* unsupported 6-cation-layer (111) slab cleaved from ferroelectric o-HfO₂ (Pca21), P ∥ c, 1×2 supercell of area 90 Å², 2 OH⁻/H⁺ adsorbate pairs on the +/− polar faces, 2 Y on Hf sites plus 1 V_O, dopants in the first cation layer at the + face: r²SCAN on r²SCAN+rVV10 geometries (remark: not checked against measurements; sensitive to the arrangement of H) Δ[E_vac(+P face) − E_vac(−P face)] on doping 0.00 eV
* unsupported 6-cation-layer (111) slab cleaved from ferroelectric o-HfO₂ (Pca21), polar axis c, with 1 × (OH⁻ added on the positive face and H⁺ added on the negative face), doped with 1 Al for Hf and 1 interstitial H per 45 Å² cell, dopants in the outermost cation layer at the polarization's negative face: PBEsol on r²SCAN+rVV10 geometries (remark: not checked against measurements; includes a lasting rearrangement of the host; sensitive to the arrangement of H) Δ[E_vac(+P face) − E_vac(−P face)] on doping -0.74 eV